First-principles data

Q: What does r2SCAN+rVV10 give for wurtzite ZnO with Se on 8.33% of the anion sites (stress-free, Zn48O44Se4 cell, lowest unconstrained path found for polarization reversal in 48 formula units)?
A: The V_TS per cation is 25.23 Å³, the transition-state c/a ratio is 1.610 and the calculated electronic band gap (at the transition state) is 1.14 eV.

Q: What does LDA on r2SCAN+rVV10 geometries give for a parallel-plate capacitor of wurtzite-type Al₀.₆₇Sc₀.₃₃N(0001) with both Mo(110) plates grounded (8 cation planes thick, ordered alloy with zigzag chains of the rarer cation, bcc Mo strained to fit the film, single domain, with 1/3 F added for each outermost cation at its top interface) (remark: not checked against measurements; an interface reacted)?
A: The difference in average electron barrier height of the two interfaces (polarization up minus down) is -0.05 eV and the energy difference between polarization states (up minus down) is -0.05 J m⁻².

Q: What does HSE06 on r2SCAN geometries give for an O atom (bonded to 1 In and 3 Zn; 3.51 Å from the defect) at an O vacancy (charge +2; the missing O was bonded to 4 Zn; nearest metals Zn at 1.9 Å, Zn at 2.1 Å, Zn at 2.4 Å, Zn at 2.9 Å and Zn at 2.9 Å) in amorphous In-Zn oxide (In:Zn = 1:3) (remark: such values missed their lab check; a learned potential made the glass)?
A: The ¹⁷O QCC (C_Q) is -2.61 MHz.

Q: What does r2SCAN+rVV10 give for the reaction Si-N + HBr → Si-Br + H-N of one molecule with one Si-N bond in amorphous SiOCN with 11 at.% H (Si₄₀O₄₀N₁₈C₁₀H₁₄ model) (one 1.75 Å Si–N bond selected for low transition-state and low product energies, attacked Si with 2 O and 2 N neighbours, leaving N with 3 Si neighbours at 125° and 126° to the bond) (remark: this method missed its lab check on reaction energies; the glass is a bond-switching model)?
A: The net reaction energy E_rxn (reference: molecule in vacuum and empty glass matrix, negative values favorable) is -0.98 eV.

Task: estimate the r²SCAN result for an O vacancy near the interface of HfO2/SiO2 on Si(001) (model 2) (3.7 Å into the amorphous HfO2 from interface 3, the second interface of SiO2 with HfO2, at a site bonded to 3 Hf, Fermi level at the VBM of Si, against O2 molecules) (remark: one site in one model; a lower structure may be missing; not checked against measurements).
Answer: formation energy for a defect charge of +2 4.48 eV

Task: estimate the HSE06 at r2SCAN's lattice result for N on O's site next to Zn on In's site in bixbyite In2O3 [Ia-3] (charge +3, C1 symmetry).
Answer: average N–O bond length over 2 bonds to the defect N 1.324 angstrom

Task: estimate the r²SCAN result for Ge on La's site next to a vacancy of O in hexagonal La2O3 [P-3m1] (charge +3, on the O site with 6 La at 2.73 Å and the O site with 4 La at 2.37 to 2.45 Å).
Answer: q_Bader(O) for one atom 1.5 Å from the defect center -1.39 e, q_Bader(La) for one atom 2.0 Å from the defect center 2.11 e, q_Bader(O) for one atom 2.3 Å from the defect center -1.35 e, q_Bader(La) for one atom 2.4 Å from the defect center 2.11 e, q_Bader(La) for one atom 2.9 Å from the defect center 2.07 e and q_Bader(O) for one atom 3.1 Å from the defect center -1.35 e

Task: estimate the LAK on r2SCAN geometries result for an O atom (bonded to 3 Ga at 1.81 to 2.03 Å) in amorphous In-Ga oxide (In:Ga = 1:5) (defect-free, quenched sample 5) (remark: such values missed their lab check; a learned potential made the glass).
Answer: ¹⁷O QCC (C_Q) 4.43 MHz

Task: estimate the optB88-vdW//rev-vdW-DF2 result for adsorbed F atom on N-precovered Ir(111), N precoverage 3.9 × 10¹⁴ cm⁻² (surface cell area 1.03 nm²) (remark: the same calculation in rev-vdW-DF2 missed its lab check on clean surfaces).
Answer: chemisorption or physisorption energy (negative if bound) -3.61 eV and change in E_ads with respect to the pristine surface (positive = less strongly bound) 0.00 eV

Q: What does PBE0-D3(BJ)//ωB97X-D3(BJ) give for the gas-phase oxidative-addition pathway from MoI₄ + N₂H₄ to Mo(NH₂)₂I₄ (remark: the same calculation in ωB97M-V missed its lab check on transition metals' reaction enthalpies)?
A: The 298 K reaction enthalpy is -45.6 kJ/mol.

Task: estimate the r²SCAN result for Al₃Sc (scandium trialuminide) [#221] (L1₂ structure, shear on (110) along [11̄0], all other stresses relaxed).
Answer: τ_true at shear strain γ = 19.2% 10.4 GPa and τ_true at shear strain γ = 21% 10.1 GPa

Task: estimate the r2SCAN+rVV10 result for a freestanding ZnO thin film with (0001) orientation and 6 cation layers derived from the wurtzite structure (P63mc) ((2×2) cell, F⁻(ads) on the + face, H⁺(ads) on the − face, 4 of each per 36 Å²) (remark: not checked against measurements; the relaxation didn't fully converge; unsure, as the film's gap is nearly or fully closed in r2SCAN+rVV10; without spin, though a triplet is lower in r2SCAN+rVV10; some molecules are loosely bound and turn easily; sensitive to the arrangement of H).
Answer: vacuum level difference between the polar faces (positive minus negative) 4.64 eV

Task: estimate the r2SCAN+rVV10 result for antipolar orthorhombic Pbca HfO₂ with cation fractions of 3.12% strontium and 6.25% tantalum (unstressed, disorder represented by a single Hf₂₉Ta₂SrO₆₄ quasirandom cell).
Answer: effective CN of O 3.4 and average first-shell bond length of O 2.127 angstrom

Task: estimate the r²SCAN result for an O atom (bonded to 2 In and 1 Ga; 3.35 Å from the defect) at an O vacancy holding two H (charge 0; as two H on metals; the missing O was bonded to 1 In, 1 Ga and 1 Zn; nearest metals Ga at 1.7 Å, Zn at 2.0 Å, In at 2.6 Å, Zn at 3.0 Å and In at 3.6 Å) in amorphous InGaZnO4 of low density (5.24 g/cm³) (remark: not checked against measurements; a learned potential made the glass; includes a lasting rearrangement of the glass; with the core hole its sign may differ).
Answer: initial-state O 1s core-level binding energy shift relative to the O average in the defect-free film -0.23 eV and ΔE_B(O 1s, initial state) with respect to the same site in the defect-free cell 0.09 eV

Task: estimate the HSE06 result for vanadium incorporated on the Al sublattice in rhombohedral perovskite lanthanum aluminate (most stable geometry for each charge state) (remark: not checked against measurements).
Answer: ε(2+/+) − E_v 1.61 eV

Q: What does PBEsol + Kubo-Greenwood give for randomly distributed substitutional Ta on Ru sites in Ru (ruthenium) [#194] (defect-to-lattice-site ratio 12.0:100, frozen ions, orientationally averaged)?
A: The ρ_0 is 35.9 μΩ-cm and the specific residual resistivity of the defects ρ_0/c is 3.0 μΩ cm per % of sites.